Simulation summary

Na2PtTe2 (space group Cmc21); r²SCAN+rVV10; first-step gravimetric O₂ capacity 5.4 %
Ag₃AsSe₃ (space group R3c, rhombohedral); DFT (r2SCAN); first-step gravimetric O₂ capacity 3.8 %
Cu₂ZnGeTeS₃ (space group Cm, monoclinic); r²SCAN+rVV10; first-step gravimetric O₂ capacity 1.3 %